{"formula": "Hf2ZrO6", "sg": "#164", "xc": "MACE-MPA-0+D3(BJ) (machine-learned potential)", "volume [Å³/atom]": 10.9}
{"formula": "GeSi7", "sg": "#38", "xc": "GGA-PBEsol", "lattice constant a [Å]": 3.863, "lattice constant b [Å]": 7.724, "lattice constant c [Å]": 10.91, "density [g/cm³]": 2.746, "mean distance to the nearest neighbour [Å]": 2.357, "shortest distance from Si to its first shell of neighbours [Å]": 2.348}
{"formula": "NbMoSe3Te", "sg": "#156", "xc": "LDA", "volume [Å³/atom]": 21.2}
{"formula": "Sr2NbTiO6", "sg": "#123", "case": "+1.6% uniaxial strain parallel to [001]", "xc": "AM05", "density of states within about 0.2 eV of the Fermi level [states/eV per atom]": 0.199}